compound; case; functional; remark; result
an isolated pair of neutral P and Lu atoms; lowest electronic state found, relative to the separate atoms; scalar-relativistic r2SCAN; not checked against measurements; "interaction energy (2 Å apart) -2.108 eV; interaction energy (2.2 Å apart) -3.032 eV"
isolated Tc⁰–Os⁰ atom pair; lowest-lying state found, measured from the free-atom dissociation limit; scalar-relativistic MP2; "not checked against measurements; lacks spin-orbit coupling, which matters here; less sure, as one determinant describes the pair poorly"; interaction energy (1.8 Å apart) -2.053 eV
isolated Co⁰–Bi⁰ atom pair; lowest-lying state found, measured from the free-atom dissociation limit; scalar-relativistic CCSD(T); "not checked against measurements; lacks spin-orbit coupling, which matters here; less sure, as one determinant describes the pair poorly"; "interaction energy (1.2 Å apart) 80.55 eV; interaction energy (1.3 Å apart) 51.96 eV; interaction energy (1.8 Å apart) 4.656 eV; interaction energy (2 Å apart) 0.818 eV"
isolated Ca⁰–V⁰ atom pair; lowest-lying state found, measured from the free-atom dissociation limit; scalar-relativistic r2SCAN; not checked against measurements; "interaction energy (0.2 Å apart) 8818.8 eV; interaction energy (0.25 Å apart) 5545.6 eV; interaction energy (0.3 Å apart) 3635.0 eV; interaction energy (0.35 Å apart) 2461.3 eV; interaction energy (0.4 Å apart) 1714.7 eV; interaction energy (0.45 Å apart) 1234.4 eV"
isolated Sb⁰–Lu⁰ atom pair; lowest-lying state found, measured from the free-atom dissociation limit; scalar-relativistic CCSD(T); not checked against measurements; "interaction energy (1.8 Å apart) 9.584 eV; interaction energy (2 Å apart) 2.832 eV; interaction energy (2.2 Å apart) -0.455 eV; interaction energy (2.4 Å apart) -1.831 eV"
isolated Y⁰–Bi⁰ atom pair; lowest-lying state found, measured from the free-atom dissociation limit; scalar-relativistic r2SCAN; "not checked against measurements; lacks spin-orbit coupling, which matters here"; "interaction energy (1.8 Å apart) 13.61 eV; interaction energy (2 Å apart) 5.044 eV; interaction energy (2.2 Å apart) 0.696 eV; interaction energy (2.4 Å apart) -1.312 eV; interaction energy (2.6 Å apart) -1.989 eV"
isolated Zn⁰–Te⁰ atom pair; lowest-lying state found, measured from the free-atom dissociation limit; scalar-relativistic CCSD(T); not checked against measurements; "interaction energy (1.3 Å apart) 41.21 eV; interaction energy (1.4 Å apart) 26.32 eV; interaction energy (1.5 Å apart) 16.67 eV; interaction energy (1.6 Å apart) 10.31 eV; interaction energy (1.8 Å apart) 3.337 eV; interaction energy (2 Å apart) 0.415 eV"
isolated Sn⁰–Os⁰ atom pair; lowest-lying state found, measured from the free-atom dissociation limit; scalar-relativistic Hartree-Fock; not checked against measurements; "interaction energy (0.4 Å apart) 8329.0 eV; interaction energy (0.45 Å apart) 5770.4 eV; interaction energy (0.5 Å apart) 4129.7 eV; interaction energy (0.6 Å apart) 2268.6 eV; interaction energy (0.7 Å apart) 1302.7 eV; interaction energy (0.8 Å apart) 767.5 eV"